Calculated properties

alpha-quartz SiO2 (P3221), Hf on Si's site next to interstitial Li, charge 0, spin 1/2, about C2 symmetry, nucleus: Hf with 4 O at 1.94 to 2.05 Å, part of the defect and with the most spin
functional: PBEsol on HSE06 geometries
remark: this charge is never the stable one
local spin population from Voronoi analysis: 0.509 electrons

monoclinic hafnia, pair made of a substitutional Y impurity at the Hf site and a substitutional Nb impurity at the Hf site (Y(Hf)–Nb(Hf)), charge +1, spin 1/2, about C1 symmetry, nucleus: Hf with 7 O at 2.06 to 2.18 Å, 2.16 Å from the atom with the most spin
functional: PBEsol on HSE06 geometries
remark: the isotropic part lacks core polarization
isotropic hyperfine coupling constant of ¹⁷⁷Hf: -12.0 MHz
¹⁷⁷Hf anisotropic hyperfine parameter b (A∥ = a + 2b): -0.29 MHz